Computed values

formula; case; method; remark; dopant–vacancy pair binding energy, adjacent W vacancy, positive if attractive [eV]; migration barrier into a neighboring W vacancy [eV]; Ea(vacancy hop) − Ea(W self-hop), from barrier difference minus vacancy binding [eV]
Zn_W in a-W₆₄B₂₀N₁₆; arithmetic mean over sites; RPBE on r2SCAN geometries; "not checked against measurements; a learned potential made the glass; only 1 site gave a value; sites were chosen for an easy hop of the host's atom"; 0.54; 0.17; -1.15
Ga on W's site in amorphous W2C; mean over sites; RPBE on r2SCAN geometries; "not checked against measurements; a learned potential made the glass; only 1 site gave a value; sites were chosen for an easy hop of the host's atom"; -1.14; 0.68; 0.85